Computed values

With PBEsol ΔSCF on r2SCAN+rVV10 geometries, we obtain for a surface Mg atom (bonded to 5 O, and to O of the adsorbate; 0.1 Å above the adsorbate-free surface's top heavy atom) beside intact adsorbed hexafluoroacetylacetone (enol) on clean MgO(100) surface (adsorbate coverage of 0.71 per nm²) (remark: its lab check passed, but had no case like this; its calibration, in a metal, may not carry over; at best metastable, as a reacted form is lower; a bond of the surface opens) a BE(Mg 2p3/2) relative to E_vac of the surface prior to adsorption (single-line experimental calibration) of 53.62 eV. Calculations on a Mg atom (in C5H5Mg; bonded to 3 C, and to 2 N of the surface) of the adsorbed product of the step N-H* + MgCp2 → N-Mg(C5H5)* + CpH on AlN(10-10) fully covered with Al-NH2 and N-H groups (one NH2 per top Al, one H per top N) (adsorbate coverage of 1.08 per nm²) with PBEsol ΔSCF on r2SCAN+rVV10 geometries (remark: its lab check passed, but had no case like this; its calibration, in a metal, may not carry over; the product may have lower forms) yield a BE(Mg 2p3/2) relative to E_vac of the surface prior to adsorption (single-line experimental calibration) of 54.64 eV. Calculations on a Mg atom (in C5H5Mg; bonded to 5 C, and to 2 Si of the surface) of the adsorbed product of the step MgCp2 → Mg(C5H5)* + C5H5* on pristine p(2×2)-reconstructed Si(100) with buckled dimers (adsorbate coverage of 0.85 per nm²) with HSE06 ΔSCF on r2SCAN+rVV10 geometries (remark: its lab check passed, but had no case like this; its calibration, in a metal, may not carry over; the product may have lower forms) yield a BE(Mg 2p3/2) relative to E_vac of the surface prior to adsorption (single-line experimental calibration) of 55.21 eV.